Compound & Space group & Case & Functional & Remark & Result \\
\hline
Ga$_2$InP$_2$As & Imm2 & - & PBEsol & - & effective mass of electrons 0.06 m0 \\
NaAgTiF6 & P312 & - & LDA & doubtful & effective mass of electrons 5.94 m0 \\
AlBAs2 & P-4m2 & - & LDA & - & lowest q = 0 optical phonon frequency ν$_{opt}$ (minus sign if imaginary) 72.07 1/cm \\
Ni4Sn5Ge3 & P-43m & +2.4% uniaxial strain along [001], other dimensions held & r2SCAN+SOC & - & computed band gap 0.00 eV \\
VHf$_3$C$_4$ & Pm$\bar{3}$m & - & r2SCAN & - & ρ 11.27 g/cm³; nearest-neighbor distance averaged over all atoms 2.269 Å; unit-cell parameter a 4.539 Å; average nearest-neighbor distance around Hf (CN = 6) 2.269 Å; average nearest-neighbor distance around V (CN = 6) 2.269 Å \\
Al$_3$RhIrMo$_3$ & P3m1 & - & PET-OMAD-S (machine-learned potential) & without LO-TO splitting & maximum zone-center phonon frequency (no LO-TO splitting) 371 1/cm \\
L12 NbRu3 & Pm-3m & -2.4% biaxial strain in the (111) plane & HSE06 & - & density of states within about 0.2 eV of the Fermi energy 0.844 states/eV per atom; Fermi-surface average of v$_F$ 6.252 10⁵ m/s; E$_{strained}$ − E$_{unstrained}$ 35.30 meV atom⁻¹; average in-plane stress (tensile positive) -17.36 GPa \\
MnTa$_2$ & I4/mmm & - & HSE06 & without LO-TO splitting & maximum zone-center phonon frequency (no LO-TO splitting) 281 1/cm \\